r2SCAN molecular dynamics gives the recoil ejection of TiO2 from the surface of pristine TiN(100) after an uptake of 5.6 O atoms nm⁻² (single trajectory, E_recoil = 16.89 eV, TiO₂ with its bridging ligands kicked collectively along the outward normal, 2 Ti–N + 2 O–Ti bonds to the surface, Ti depth 1.04 Å below the top atom, cell area 0.71 nm², 0 K) a magnetic moment within the TiO2's atomic spheres (at 8.41 fs) of 0.00 μB, a magnetic moment within the TiO2's atomic spheres (at 17.26 fs) of 0.00 μB, a magnetic moment within the TiO2's atomic spheres (at 28.59 fs) of 0.00 μB, a magnetic moment within the TiO2's atomic spheres (at 40.54 fs) of 0.00 μB, a magnetic moment within the TiO2's atomic spheres (at 56.41 fs) of 0.53 μB and a magnetic moment within the TiO2's atomic spheres (at 73.26 fs) of 0.58 μB.